Calculated properties

[DFT (PBEsol)] α-cristobalite SiO2(101) with 4.9 single silanols per nm², band of the C-H stretch of CH2 bonded to C and N (the lower in wavenumber of 2 such; one mode per cell) at the reacting site after the step O-H* + SiMe3(NEt2) → O-SiMe2(NEt2)* + CH4, 1.6 nm² cell (remark: the product may have lower forms): ⟨d⟩ of the stretching bonds = 1.109 Å